compound; system; method; remark; Mo 3d5/2 core-level binding energy relative to EF (calibrated against one experimental peak) [eV]; Mo 3d5/2 CLS relative to the substrate component [eV]
Mo(110), with half a layer of O in threefold hollows (2×1); "surface Mo atom (bonded to 2 O and 10 Mo, and to O and C of the adsorbate; 1.1 Å below the adsorbate-free surface's top heavy atom) beside reacted tricarbonyl(1,3-cyclohexadiene)ruthenium (split into C8H8O2Ru (on Mo and O) and CO (on Mo)), coverage 0.89 per nm²"; RPBE ΔSCF on r2SCAN+rVV10 geometries; "its lab check passed, but had no case like this; other products may be lower"; 228.33; 0.44